First-principles data

amorphous TiO$_{2}$ with 4.1 OH per 100 Å² of surface, reaction Ru(tmm)(CO)3 → Ru(tmm)(CO)2* + CO (Ru(tmm)(CO)3 = tricarbonyl(trimethylenemethane)ruthenium) at a full inhibitor layer of trimethoxy(propyl)silane (bound by Si(nPr)(OMe)3 + H* → SiC5H13O2* + CH4O; 2.0 per nm²), less one molecule per cell,, 1.46 nm² surface unit cell, gas-phase pressure of 10 Pa; transition-state theory on HSE06-D3(BJ)//r2SCAN+rVV10 (remark: not checked against measurements; an unconfirmed saddle; one patch of a glass that a learned potential made; with estimated vibrations); log10 of the net turnover frequency in s⁻¹ at 150 °C, neglecting competing reactions -15.5; log10 of the net turnover frequency in s⁻¹ at 250 °C, neglecting competing reactions -12.8; log10 of the net turnover frequency in s⁻¹ at 350 °C, neglecting competing reactions -10.8
amorphous InGaZnO4 of low density (5.24 g/cm³), O atom (bonded to 2 In and 2 Zn; 3.26 Å from the defect) at interstitial H (charge -1; as a hydroxyl; nearest metals Zn at 2.7 Å, In at 2.8 Å, Ga at 2.8 Å, In at 3.0 Å and Zn at 3.1 Å); LAK on r2SCAN geometries (remark: such values missed their lab check; a learned potential made the glass; metals trap two of the electrons, and in HSE06 such forms are almost never as stable as charge +1; includes a lasting rearrangement of the glass); ¹⁷O quadrupolar coupling constant C_Q 1.28 MHz
gas-phase dissociative electron attachment e⁻ + SbCl2(OMe) → SbCl2⁻ + OCH3; B2GP-PLYP-D3(BJ)//ωB97X-D3(BJ) (remark: not checked against measurements; a ground state's spin is unsure); thermochemical threshold at 0 K 1.33 eV
C$_{2}$H$_{2}$(a) → 2 CH(a) over the Al/Ir-terminated IrAl(110) facet; RPBE//rev-vdW-DF2 (remark: not checked against measurements); reaction energy with each species adsorbed separately 1.05 eV
a Si dangling bond (backed by two O and one Si) near the interface of SiO2 on Si(001) (model 2), 0.9 Å into the amorphous SiO2 from interface 1, total charge 0, reaction: Si• + H2O → Si-OH + H; HISS + transition-state theory with a kT/h prefactor (remark: one path at one site in one model; the bonds that change differ from those named; not checked against measurements); common logarithm of the zero-point-corrected back-reaction rate in s⁻¹ at 125 °C 1.9; common logarithm of the zero-point-corrected back-reaction rate in s⁻¹ at 400 °C 6.7
amorphous In-Ga-Zn oxide (In:Ga:Zn = 1:3:2), O atom (bonded to 1 In and 2 Ga at 1.84 to 2.12 Å), defect-free, quenched sample 2; r2SCAN with semicore states (remark: such values missed their lab check; a learned potential made the glass); ¹⁷O quadrupolar coupling constant C_Q 5.66 MHz
gaseous Te(SiH3), name: (silyl)tellurium; ωB97M-V//ωB97X-D3(BJ); ΔE for cation relaxation from the neutral equilibrium structure -0.18 eV; change in anion energy upon geometry optimization from the neutral structure -0.11 eV
bare tungsten(110), reaction C2H5O* + H2 → EtOH + H* at a full inhibitor layer of ethanol (bound by EtOH → C2H5O* + ½ H2; 6.7 per nm²), 1.48 nm² surface unit cell, gas-phase pressure of 10 Pa; transition-state theory on r2SCAN+rVV10 (remark: this method missed its lab check on layers' densities and losses; a barrierless path may exist; the saddle may be that of another motion); log10 of the backward rate constant (s⁻¹) at 250 °C 10.7; lg of the reactive collision probability at the surface at 250 °C -6.4